First-principles data

ionizing collision of an electron with a free ZrCl4(NH3) molecule producing ZrCl3(NH3) + Cl⁺ + 2e by ωB97M-V//ωB97X-D3(BJ) (remark: not checked against measurements) => thermochemical reaction threshold ΔE(0 K) 17.72 eV
the gas-phase dissociative electron attachment e⁻ + InH(OH2) → In(OH2) + H⁻ by CCSD(T)//ωB97X-D3(BJ) (remark: not checked against measurements) => thermochemical reaction threshold ΔE(0 K) 1.88 eV
gas-phase dissociative ionization e⁻ + GaMe2(vinyl) → GaMe(vinyl) + CH3⁺ + 2 e⁻ by CCSD(T)//ωB97X-D3(BJ) (remark: not checked against measurements) => thermochemical reaction threshold ΔE(0 K) 13.11 eV
gas-phase dissociative ionization e⁻ + ZrF4(NHMe2) → ZrF3(NHMe2)⁺ + F + 2 e⁻ by ωB97M-V//ωB97X-D3(BJ) (remark: not checked against measurements) => thermochemical reaction threshold ΔE(0 K) 12.44 eV
gas-phase electron-impact dissociative ionization CF3CF2CH3 + e⁻ → CH3⁺ + C2F5 + 2e⁻, parent molecule: 1,1,1,2,2-pentafluoropropane by B2GP-PLYP-D3(BJ)//ωB97X-D3(BJ) (remark: this method's mean absolute error is over its lab check's limit) => thermochemical reaction threshold ΔE(0 K) 13.91 eV
gas-phase dissociative electron attachment e⁻ + CF3COMe → CF3⁻ + CH3CO, parent molecule: 1,1,1-trifluoroacetone by CCSD(T)//ωB97X-D3(BJ) (remark: not checked against measurements) => thermochemical reaction threshold ΔE(0 K) 1.87 eV
gas-phase ion-pair formation e⁻ + AcOEt → CH3CHOC(O)CH3⁺ + H⁻ + e⁻, parent molecule: ethyl acetate by PBE0-D3(BJ)//ωB97X-D3(BJ) (remark: not checked against measurements) => thermochemical reaction threshold ΔE(0 K) 10.09 eV
Mo(CO)(NH3)⁻ formation through loss of neutral CO in DEA to gaseous Mo(CO)2(NH3) by PBE0-D3(BJ)//ωB97X-D3(BJ) (remark: not checked against measurements; a ground state's spin is unsure) => thermochemical reaction threshold ΔE(0 K) 1.39 eV
the gas-phase dissociative ionization e⁻ + SiMe(NH2) → Si(NH2) + CH3⁺ + 2 e⁻ by ωB97M-V//ωB97X-D3(BJ) (remark: not checked against measurements) => thermochemical reaction threshold ΔE(0 K) 12.91 eV
gas-phase dissociative ionization e⁻ + InCl2(NMe2) → InCl2⁺ + NMe2 + 2 e⁻ by ωB97M-V//ωB97X-D3(BJ) (remark: not checked against measurements) => thermochemical reaction threshold ΔE(0 K) 10.46 eV
gas-phase dissociative ionization e⁻ + SnCl3(NMe2) → SnCl2(NMe2) + Cl⁺ + 2 e⁻ by B2GP-PLYP-D3(BJ)//ωB97X-D3(BJ) (remark: not checked against measurements) => thermochemical reaction threshold ΔE(0 K) 16.10 eV
electron-induced heterolytic cleavage GeF2Br2 → GeFBr2⁺ + F⁻ in the gas phase by ωB97M-V//ωB97X-D3(BJ) (remark: not checked against measurements) => thermochemical reaction threshold ΔE(0 K) 10.25 eV